First-principles data

At the transition-state theory on HSE06-D3(BJ)//r2SCAN+rVV10 level, the reaction SbH3(g) → SbH2* + H* (dissociative adsorption) at two bonded surface atoms (bare Si and bare Si) on otherwise H-covered Si(110) (1.25 nm² cell) (remark: r2SCAN+rVV10 missed its lab check on barriers) shows a log10(rate/s⁻¹) per free site from the gas at 1 Torr, 600 °C of 4.4, a log10(rate/s⁻¹) per free site from the gas at 1 Torr, 800 °C of 4.0, a log10(rate/s⁻¹) per free site from the gas at 1 Torr, 1000 °C of 3.8, a log10 k (s⁻¹) for barrier crossing from the adsorbed state, 400 °C of 11.1, a log10 k (s⁻¹) for barrier crossing from the adsorbed state, 600 °C of 11.3 and a log10 k (s⁻¹) for barrier crossing from the adsorbed state, 800 °C of 11.5.
At the transition-state theory on ωB97M-V//r2SCAN+rVV10 level, the reaction O-SiCl3* + H → O-SiCl2* + HCl (ligand's removal by a hydrogen atom; following O-H* + SiCl4 → O-SiCl3* + HCl; the grafted Si is bonded to one O of the surface) on SiO2(101) surface (α-cristobalite) bearing 4.9 OH/nm² as single silanols (surface supercell of 1.63 nm²) (remark: not checked against measurements) shows a log10(rate/s⁻¹) per free site from the gas at 1 Torr, 100 °C of -6.8, a log10(rate/s⁻¹) per free site from the gas at 1 Torr, 200 °C of -4.2, a log10(rate/s⁻¹) per free site from the gas at 1 Torr, 300 °C of -2.5 and a log10(rate/s⁻¹) per free site from the gas at 1 Torr, 400 °C of -1.3.